Computed values

- AlN, (V_Al–Hf_Al) defect complex, -1 charge state, S = 1/2, symmetry close to C1: DD-PBE0 on HSE06 geometries net spin on all the Al atoms 0.01 electrons, net spin on all the Hf atoms 0.00 electrons, net spin on all the N atoms 0.99 electrons